First-principles data

| formula | space group | method | remark | result |
|---|---|---|---|---|
| LaVSi3 | P63/mmc | DFT (r2SCAN) | With all its spins parallel, the crystal lies 71 meV per spin above this order in r2SCAN, which is far less than in the model. So its spins don't follow the model, and none of these values can be relied on | mean local plus induced spin moment per V atom 1.26 μB |
| Ag₃In | P6₃/mmc | DFT (r2SCAN) | - | ⟨ε2^inter⟩ (800–2500 nm) 22 |
| Mg₆InBi₅ | P-1 | r²SCAN+rVV10 | - | average Bader charge of Mg 1.49 e; average Bader charge of In -0.85 e; average Bader charge of Bi -1.62 e |
| Mg₆In₅Sn | Immm | DFT (r2SCAN) | - | In 5s PDOS at EF (states/eV/In atom) 0.099; In 5p PDOS at EF (states/eV/In atom) 0.42; Sn 5s PDOS at EF (states/eV/Sn atom) 0.079; Sn 5p PDOS at EF (states/eV/Sn atom) 0.44 |